In2Y6CO (Fm-3m, No. 225), S-for-O substitution, sublattice concentration 1/4 by DFT-HSE06 → density of states N(E) averaged over approximately EF ± 0.4 eV 0.366 states/eV per atom
MnInF3 (Ama2, No. 40), (100)-oriented surface, d_slab = 4.1 Å by DFT-r2SCAN (remark: not the ground state) → computed energy gap 3.08 eV
LaBS3 (P21/m, No. 11), (100)-oriented surface, d_slab = 15.1 Å by TASK → ionisation energy 5.78 eV
Ni2PdTi3 (P4/mmm, No. 123), (101)-oriented surface, d_slab = 10.8 Å by DFT-r2SCAN → surface energy γ 2.08 J m-2
Pt2SnSe6 (P-31m, No. 162) by rev-vdW-DF2 → computed energy gap 0.27 eV
hR24-WB3 (R-3m, No. 166), (10-10)-oriented surface, d_slab = 7.5 Å by DFT-r2SCAN → electron work function 5.52 eV
AgPd5 (Cmmm, No. 65), (010)-oriented surface, d_slab = 17.6 Å by r²SCAN+D3(BJ)-ATM+SOC (remark: doubtful) → density of states N(E) averaged over approximately EF ± 0.2 eV 1.345 states/eV per atom
NbHfC (Cm, No. 8) by DFT-HSE06 → density of states N(E) averaged over approximately EF ± 0.4 eV 0.506 states/eV per atom